Computed values

compound  case  method  remark  defect level (+2/+1) above EV of a-InGaZn₄O₇ [eV]
missing O atom with N added, near the boundary of amorphous Al₂O₃ on amorphous InGaZn₄O₇  0.2 Å from interface 2 on the amorphous InGaZn₄O₇ side  DFT (r2SCAN)  one site in one model; one charge is only metastable; the glass itself may hold the carrier; includes a wider rearrangement of the stack; the same calculation in HSE06 missed its lab check  1.82